{"formula": "aluminum on the indium site with added hydrogen near the interface of a-Al2O3 on a-In3GaZn2O8", "case": "0.1 Å into the amorphous Al2O3 from interface 1", "xc": "HSE06 hybrid DFT", "remark": "one site in one model; one charge is only metastable; includes a wider rearrangement of the stack; this method missed its lab check", "transition level above valence band of amorphous In3GaZn2O8 (+1/-1) [eV]": 3.42}
{"formula": "near-interfacial O_i defect in an a-HfO2/a-In3GaZn2O8 stack", "case": "0.9 Å into the amorphous HfO2 from interface 1, bonded to 2 Hf + 1 O at charge +1, bonded to 1 Hf + 1 In + 1 Zn at charge -2", "xc": "r2SCAN meta-GGA", "remark": "one site in one model; a metastable level in HSE06; the same calculation in HSE06 missed its lab check", "transition level above valence band of amorphous In3GaZn2O8 (0/-1) [eV]": 0.81, "transition level above valence band of amorphous In3GaZn2O8 (-1/-2) [eV]": 0.45}